Computed values

- (010) monoclinic Ge5S2Se2Te surface (space group No. 8), 5.9 Å thin film: DFT-HSE06 calculated E_gap 0.92 eV
- Ti2In (space group P63/mmc), (11-20) surface, 9.4 Å film: MGGAC N(E) within ~0.2 eV of E_F 1.271 states/eV per atom
- (010) orthorhombic Ag7Zn2Ga2 surface (space group No. 44), 5.9 Å thin film: DFT-PBEsol surface energy σ 0.92 J/m2
- tetragonal ScNi9Ge2 (space group No. 123), Si substitutional on Ge, 1 out of 8: r2SCAN+rVV10 substitutional energy -0.71 eV